DFT results

formula; symmetry; case; functional; remark; result
tetragonal Co₂YB₂; I4/mmm, no. 139; Pd_{Co}, substituted fraction x = 1/10; DFT-LDA; -; D(E) averaged from about 0.4 eV below to about 0.4 eV above E_F 0.384 states/eV per atom
monoclinic Mo₂W₂Ge₃Si₅; Pm, no. 6; Hᵢ×, periodic cell with 24 atoms; optB88-vdW; -; D(E) averaged from about 0.4 eV below to about 0.4 eV above E_F 0.182 states/eV per atom
monoclinic SnSi₂; Cm, no. 8; P_{Si} (site 6 of 8), 12.5% P substitution; LAK; -; D(E) averaged from about 0.4 eV below to about 0.4 eV above E_F 0.134 states/eV per atom
trigonal AlTi₄CN₂; P3m1, no. 156; Mn_{Ti} (site 6 of 8), 12.5% Mn substitution; GGA-PBEsol; doubtful; D(E) averaged from about 0.4 eV below to about 0.4 eV above E_F 0.496 states/eV per atom
hexagonal BiIn₂; P6₃/mmc, no. 194; V_{Bi}×, periodic cell with 36 atoms; GGA-PBE; -; D(E) averaged from about 0.4 eV below to about 0.4 eV above E_F 0.459 states/eV per atom
rhombohedral HfTi₃CN₃; R3m, no. 160; Ti_{Hf}×, periodic cell with 32 atoms; optB88-vdW; -; D(E) averaged from about 0.4 eV below to about 0.4 eV above E_F 0.377 states/eV per atom
Sn; P63/mmc; P substituting for Sn (site 1 of 2), 3.12% P; revPBE; -; D(E) averaged from about 0.4 eV below to about 0.4 eV above E_F 0.169 states/eV per atom
trigonal SnGe₃; P3m1, no. 156; -; optB88-vdW; -; D(E) averaged from about 0.4 eV below to about 0.4 eV above E_F 0.132 states/eV per atom
Si2CGe; P-4m2; neutral C-on-Ge antisite, 32-atom cell; revPBE+D3(BJ); -; D(E) averaged from about 0.4 eV below to about 0.4 eV above E_F 0.152 states/eV per atom
orthorhombic Pt₃Cu₂La; Cmmm, no. 65; -; RPBE; -; D(E) averaged from about 0.4 eV below to about 0.4 eV above E_F 0.440 states/eV per atom
PtPd3Ge2Si2; Pm; -; SCAN; -; D(E) averaged from about 0.4 eV below to about 0.4 eV above E_F 0.253 states/eV per atom
orthorhombic SnGe₇; Amm2, no. 38; Sn_{Ge}× (site 5 of 5), periodic cell with 32 atoms; GGA-PBE; -; D(E) averaged from about 0.4 eV below to about 0.4 eV above E_F 0.074 states/eV per atom
Ba2YTi3O8; P4/mmm; neutral Ti vacancy (5-fold site), 28-atom cell; GGA-PBE; -; D(E) averaged from about 0.4 eV below to about 0.4 eV above E_F 0.277 states/eV per atom
orthorhombic HgCa; Cmmm, no. 65; Ca_{Hg}×, biaxially strained by +1% in the (110) plane, cell of 32 atoms; r²SCAN; doubtful; D(E) averaged from about 0.4 eV below to about 0.4 eV above E_F 0.580 states/eV per atom
monoclinic NbVO₄; P2₁, no. 4; -; r²SCAN; -; "D(E) averaged from about 0.4 eV below to about 0.4 eV above E_F 0.242 states/eV per atom; DOS spin polarization near E_F 89.26 %; largest atomic spin magnetic moment 1.413 Bohr magnetons"
rhombohedral NiPdSi₄; R3̄m, no. 166; V_{Si}× (10-fold site), periodic cell with 24 atoms; GGA-PBEsol; -; D(E) averaged from about 0.4 eV below to about 0.4 eV above E_F 0.289 states/eV per atom
monoclinic Pt₄Sn₄S₈Te₃Se₅; Cm, no. 8; -; PBE+D3(BJ); -; "D(E) averaged from about 0.4 eV below to about 0.4 eV above E_F 0.226 states/eV per atom; mixing energy relative to SnPtS₂Se₂ and SnPtS₂Te₂ in the P3m1 structure 17.78 meV atom⁻¹"
CaTaFe4; F-43m; Hf substituting for Ta, 1 in 4; GGA-PBE; -; "D(E) averaged from about 0.4 eV below to about 0.4 eV above E_F 0.752 states/eV per atom; DOS spin polarization near E_F 1.17 %; net spin magnetisation per cell 23.63 Bohr magnetons; largest atomic spin magnetic moment 1.814 Bohr magnetons"
tetragonal AlRe₂; I4/mmm, no. 139; Mn_{Re}, substituted fraction x = 1/18; DFT-LDA; -; D(E) averaged from about 0.4 eV below to about 0.4 eV above E_F 0.452 states/eV per atom
Cu3Au-type Pt₃Sc; -; Li_{Pt}, 8.33% Li substitution; GGA-PBE; doubtful; D(E) averaged from about 0.4 eV below to about 0.4 eV above E_F 0.483 states/eV per atom
monoclinic Ti₇HfSi₈; Pm, no. 6; V_{Ti}× (site 6 of 7), periodic cell with 32 atoms; r2SCAN+rVV10; -; D(E) averaged from about 0.4 eV below to about 0.4 eV above E_F 0.433 states/eV per atom
Ir3Rh; I4/mmm; neutral Rh vacancy, 32-atom cell; DFT-LDA; -; D(E) averaged from about 0.4 eV below to about 0.4 eV above E_F 1.034 states/eV per atom
Sr2Sc2CAs2; P-6m2; neutral Sc vacancy (6-fold site), 28-atom cell; DFT-LDA; -; D(E) averaged from about 0.4 eV below to about 0.4 eV above E_F 0.555 states/eV per atom
hexagonal TiAl (titanium aluminide); P6̄m2, no. 187; W_{Ti}, substituted fraction x = 1/18; GGA-PBE; -; D(E) averaged from about 0.4 eV below to about 0.4 eV above E_F 1.022 states/eV per atom
triclinic NbTi₂HfN₄; P1̄, no. 2; -; GGA-PBEsol; -; D(E) averaged from about 0.4 eV below to about 0.4 eV above E_F 0.387 states/eV per atom
tetragonal In₂Ni₄ReMn; P4/mmm, no. 123; -; GGA-PBEsol; -; "D(E) averaged from about 0.4 eV below to about 0.4 eV above E_F 0.817 states/eV per atom; DOS spin polarization near E_F -12.35 %; largest atomic spin magnetic moment 3.756 Bohr magnetons"
orthorhombic SnGeTe₂; Pmn2₁, no. 31; -; DFT-LDA; -; D(E) averaged from about 0.4 eV below to about 0.4 eV above E_F 0.128 states/eV per atom
PdCo3Si8; Cmmm; neutral N interstitial, 24-atom cell; PW91; -; D(E) averaged from about 0.4 eV below to about 0.4 eV above E_F 0.238 states/eV per atom
trigonal AlGaNAs; P3m1, no. 156; -; GGA-PBEsol; -; D(E) averaged from about 0.4 eV below to about 0.4 eV above E_F 0.094 states/eV per atom
monoclinic WMoTi₂S₈; Pm, no. 6; -; r2SCAN+D3(BJ); -; "D(E) averaged from about 0.4 eV below to about 0.4 eV above E_F 0.278 states/eV per atom; mixing energy relative to TiMoS₄ and TiWS₄ in the R3m structure -1.400 meV atom⁻¹"
CSi3; R3m; P substituting for Si (next to 1 C), 1 in 21; DFT-LDA; -; D(E) averaged from about 0.4 eV below to about 0.4 eV above E_F 0.204 states/eV per atom
rhombohedral GeSi₇; R3, no. 146; V_{Ge}×, periodic cell with 32 atoms; GGA-PBEsol; -; D(E) averaged from about 0.4 eV below to about 0.4 eV above E_F 0.186 states/eV per atom